First-principles data

We ran HSE06 on the Zn4P6N12S(110) surface in I-43m (top layer half a layer of P, then 2 N, from the bulk band edges) and found that its electron affinity is 2.02 eV.

We ran r2SCAN on the Ca4GeSi(0001) surface in R-3m (top layer Ca, then Si, from the bulk band edges) and found that its ionization energy is 2.94 eV.